First-principles data

## Cd1 O4 Zn3 (space group P4̄m2), (001) in-plane biaxial strain of -1.5%
PBE0 results
absorption edge at α = 10 μm⁻¹: 2.670 eV
R at 589 nm: 12.78 %
refractive index at 589 nm: 2.113
k (589 nm): 0.000
refractive index at 193 nm: 1.843
k (193 nm): 0.390

## Ga2 S1 Se1 Te1 (space group Cc), +1.5% [010]/[001] shear strain
B1WC results
absorption edge at α = 10 μm⁻¹: 3.193 eV
R at 589 nm: 20.93 %
refractive index at 589 nm: 2.687
k (589 nm): 0.000
refractive index at 193 nm: 2.345
k (193 nm): 2.120

## Cu1 N2 P1 (space group I4̄2d), -2.4% [001] uniaxial strain
mTASK results
absorption edge at α = 10 μm⁻¹: 3.959 eV
R at 589 nm: 16.31 %
refractive index at 589 nm: 2.355
k (589 nm): 0.000
refractive index at 193 nm: 2.239
k (193 nm): 0.842

## Hg1 Te1 (space group P3₂21), -3.6% [0001] uniaxial strain
LAK results
absorption edge at α = 10 μm⁻¹: 2.144 eV
R at 589 nm: 39.34 %
refractive index at 589 nm: 4.332
k (589 nm): 0.364
refractive index at 193 nm: 1.061
k (193 nm): 1.539
measured: unstrained Hg1 Te1 (F-43m): refractive index = 3.7

## tetragonal perovskite BaTiO₃, +3.6% [100]/[001] shear strain
r2SCAN meta-GGA results
absorption edge at α = 10 μm⁻¹: 3.309 eV
R at 589 nm: 18.39 %
refractive index at 589 nm: 2.501
k (589 nm): 0.000
refractive index at 193 nm: 1.904
k (193 nm): 0.794
measured: unstrained BaTiO3 (perovskite, P4mm): refractive index = 2.4

## La2 Mg1 O6 Zr1 (space group R3̄), (0001) in-plane biaxial strain of +0.5%
r2SCAN meta-GGA results
absorption edge at α = 10 μm⁻¹: 5.162 eV
R at 589 nm: 13.59 %
refractive index at 589 nm: 2.168
k (589 nm): 0.000
refractive index at 193 nm: 2.433
k (193 nm): 1.038

## Ag1 Br6 Mn1 Sn1 Tl1 (space group R3)
optPBE-vdW results
absorption edge at α = 10 μm⁻¹: 2.509 eV
R at 589 nm: 22.20 %
refractive index at 589 nm: 2.782
k (589 nm): 0.002
refractive index at 193 nm: 1.438
k (193 nm): 1.202

## Ag3 P11 (space group Cm), (100) in-plane biaxial strain of -2%
r²SCANh results
absorption edge at α = 10 μm⁻¹: 2.361 eV
R at 589 nm: 34.79 %
refractive index at 589 nm: 3.866
k (589 nm): 0.189
refractive index at 193 nm: 1.947
k (193 nm): 2.391

## Bi1 Cd1 P1 Sr2 (space group Cmc2₁)
HSE06 hybrid DFT results
absorption edge at α = 10 μm⁻¹: 2.089 eV
R at 589 nm: 37.16 %
refractive index at 589 nm: 4.062
k (589 nm): 0.480
refractive index at 193 nm: 1.115
k (193 nm): 1.864

## O3 S1 (space group P2₁/c), (001) in-plane biaxial strain of +1%
r²SCAN+D3(BJ) results
absorption edge at α = 10 μm⁻¹: 7.114 eV
R at 589 nm: 6.573 %
refractive index at 589 nm: 1.690
k (589 nm): 0.000
refractive index at 193 nm: 2.011
k (193 nm): 0.002

## B1 Te1 (space group P3̄m1)
rev-vdW-DF2 results
absorption edge at α = 10 μm⁻¹: 2.608 eV
R at 589 nm: 33.90 %
refractive index at 589 nm: 3.788
k (589 nm): 0.000
refractive index at 193 nm: 1.422
k (193 nm): 2.625

## Cl2 I2 K2 Mg1 (space group I4/mmm), under 0.5 GPa
GW (G₀W₀@PBEsol) results
absorption edge at α = 10 μm⁻¹: 7.180 eV
R at 589 nm: 7.047 %
refractive index at 589 nm: 1.723
k (589 nm): 0.000
refractive index at 193 nm: 2.097
k (193 nm): 0.074

## C5 Cu1 Fe1 N6 O1 (space group I4mm)
DFT (PBEsol) results
absorption edge at α = 10 μm⁻¹: 2.979 eV
R at 589 nm: 10.54 %
refractive index at 589 nm: 1.960
k (589 nm): 0.043
refractive index at 193 nm: 1.939
k (193 nm): 0.889

## Bi4 Co3 Ir1 Ti4 (space group P4̄3m)
TASK results
absorption edge at α = 10 μm⁻¹: 1.831 eV
R at 589 nm: 58.28 %
refractive index at 589 nm: 6.510
k (589 nm): 2.451
refractive index at 193 nm: 1.634
k (193 nm): 2.264

## Pb2Cd3SnS6 (space group P3m1)
r2SCAN meta-GGA results
absorption edge at α = 10 μm⁻¹: 1.632 eV
R at 589 nm: 39.74 %
refractive index at 589 nm: 4.134
k (589 nm): 1.041
refractive index at 193 nm: 1.212
k (193 nm): 1.739

## Pd3ZnO6 (space group Cmmm), -1% uniaxial strain along [010]
r2SCAN meta-GGA results
absorption edge at α = 10 μm⁻¹: 1.503 eV
R at 589 nm: 45.00 %
refractive index at 589 nm: 4.051
k (589 nm): 1.987
refractive index at 193 nm: 1.517
k (193 nm): 1.604

## Ge1 Si1 (space group P4̄m2)
SCAN results
absorption edge at α = 10 μm⁻¹: 2.232 eV
R at 589 nm: 42.23 %
refractive index at 589 nm: 4.700
k (589 nm): 0.224
refractive index at 193 nm: 0.971
k (193 nm): 2.786

## Ag2 Bi2 O4 Se2 Zr1 (space group I4/mmm), (001) in-plane biaxial strain of +1.5%
BEEF-vdW results
absorption edge at α = 10 μm⁻¹: 1.589 eV
R at 589 nm: 35.50 %
refractive index at 589 nm: 3.748
refractive index at 193 nm: 1.613
k (193 nm): 2.069

## pyrite-type GeN₂, -3% [111] uniaxial strain
evGW@r²SCAN results
absorption edge at α = 10 μm⁻¹: 5.545 eV
R at 589 nm: 16.87 %
refractive index at 589 nm: 2.394
k (589 nm): 0.000
refractive index at 193 nm: 2.912
k (193 nm): 0.405

## Mg6 S8 Ti1 (space group Fm3̄m)
DD-RSH-CAM results
absorption edge at α = 10 μm⁻¹: 3.195 eV
R at 589 nm: 17.51 %
refractive index at 589 nm: 2.439
k (589 nm): 0.000
refractive index at 193 nm: 2.244
k (193 nm): 0.395

## Ge1 I1 O6 Sc1 (space group P312), lattice parameters set to ScPbIO₆ values
HSE06 hybrid DFT results
absorption edge at α = 10 μm⁻¹: 3.909 eV
R at 589 nm: 12.97 %
refractive index at 589 nm: 2.126
k (589 nm): 0.000
refractive index at 193 nm: 2.170
k (193 nm): 1.014

## Al3 Ga1 O4 (space group C2), (001) in-plane biaxial strain of +1%
r2SCAN meta-GGA results
absorption edge at α = 10 μm⁻¹: 3.015 eV
R at 589 nm: 13.61 %
refractive index at 589 nm: 2.169
k (589 nm): 0.000
refractive index at 193 nm: 1.917
k (193 nm): 0.705

## Cs1 F6 Ta1 (space group R3̄m), lattice parameters set to RbTaF₆ values
DD-r²SCANH results
absorption edge at α = 10 μm⁻¹: 12.31 eV
R at 589 nm: 3.001 %
refractive index at 589 nm: 1.419
k (589 nm): 0.000
refractive index at 193 nm: 1.468
k (193 nm): 0.000

## Bi1 Cs6 Sb1 Se6 (space group R3m), lattice parameters set to Cs₆BiSbTe₆ values
r2SCAN meta-GGA results
absorption edge at α = 10 μm⁻¹: 2.698 eV
R at 589 nm: 15.80 %
refractive index at 589 nm: 2.320
k (589 nm): 0.004
refractive index at 193 nm: 1.591
k (193 nm): 1.377

## Cd1 Ge2 Mg1 O4 (space group Pmm2)
HSE06+D3 results
absorption edge at α = 10 μm⁻¹: 2.168 eV
R at 589 nm: 21.35 %
refractive index at 589 nm: 2.644
k (589 nm): 0.410
refractive index at 193 nm: 1.796
k (193 nm): 0.859

## La2 Li1 O6 Ru1 (space group P2₁/c), (001) in-plane biaxial strain of +1.2%
HSE06 hybrid DFT results
absorption edge at α = 10 μm⁻¹: 3.550 eV
R at 589 nm: 16.64 %
refractive index at 589 nm: 2.378
k (589 nm): 0.000
refractive index at 193 nm: 2.840
k (193 nm): 0.639

## CsRbLa2O4 (space group P-6m2), -3% uniaxial strain along [1-100]
HSE06 hybrid DFT results
absorption edge at α = 10 μm⁻¹: 5.596 eV
R at 589 nm: 9.436 %
refractive index at 589 nm: 1.887
k (589 nm): 0.000
refractive index at 193 nm: 2.273
k (193 nm): 0.339

## Al2 N4 Sc1 Y1 (space group I4̄m2)
r2SCAN meta-GGA results
absorption edge at α = 10 μm⁻¹: 3.019 eV
R at 589 nm: 24.07 %
refractive index at 589 nm: 2.923
k (589 nm): 0.094
refractive index at 193 nm: 2.820
k (193 nm): 1.194

## Ba1 Sb3 (space group P2₁/c)
r2SCAN meta-GGA results
absorption edge at α = 10 μm⁻¹: 1.152 eV
R at 589 nm: 46.96 %
refractive index at 589 nm: 3.816
k (589 nm): 2.363
refractive index at 193 nm: 0.916
k (193 nm): 1.893

## As1 B4 Bi1 Sb2 (space group Amm2), (001) in-plane biaxial strain of +1.6%
r2SCAN meta-GGA results
absorption edge at α = 10 μm⁻¹: 2.521 eV
R at 589 nm: 35.65 %
refractive index at 589 nm: 3.961
k (589 nm): 0.102
refractive index at 193 nm: 1.689
k (193 nm): 3.210

## Hf2SnS5Se (space group P3m1)
r²SCAN+rVV10 results
absorption edge at α = 10 μm⁻¹: 2.165 eV
R at 589 nm: 33.90 %
refractive index at 589 nm: 3.753
k (589 nm): 0.346
refractive index at 193 nm: 2.452
k (193 nm): 1.769

## Ag2 Ge1 S1 Te2 (space group Cmc2₁)
TASK results
absorption edge at α = 10 μm⁻¹: 1.192 eV
R at 589 nm: 26.88 %
refractive index at 589 nm: 2.918
k (589 nm): 0.783
refractive index at 193 nm: 1.892
k (193 nm): 1.724